First-principles data

We ran GGA-PBEsol on a 4-atom Mg cluster on bare GaAs(110) (lowest form found, unreacted with the surface) (remark: the same calculation in r2SCAN+rVV10 missed its lab check; may include a change of the surface itself; a larger cell may hold a lower, longer shape; the flat form isn't level) and found that its binding energy of one atom to the rest of the adsorbed cluster, relative to an isolated adatom (positive if bound) is -0.17 eV.